Computed values

crystal; case; method; remark; ⁶⁷Zn quadrupole coupling constant (C_Q) [MHz]
low-density a-InGaZnO4 (ρ = 5.24 g/cm³); "Zn atom (bonded to 3 O and 1 H; to 4 O without the defect; 1.74 Å from the defect) at an O vacancy holding one H (charge +1; as H on metal; the missing O was bonded to 1 Ga and 2 Zn; nearest metals Ga at 1.9 Å, Zn at 2.1 Å, Zn at 2.2 Å, Zn at 3.0 Å and Ga at 3.0 Å)"; LAK on r2SCAN geometries; "such values missed their lab check; a learned potential made the glass; includes a lasting rearrangement of the glass"; -25.9